Computed values

| crystal | space group | measured | theory | remark | formation energy from the elements [eV per atom] |
|---|---|---|---|---|---|
| IrO2 | P42/mnm | formation enthalpy -242.7 kJ/mol (298.15 K) | DFT (PBE) | doubtful: it includes the strain energy of another functional's geometry | -0.83 |
| NbHfN$_{2}$ | P$\bar{6}$m2 | - | PET-OMAD-S (machine-learned potential) | - | -1.61 |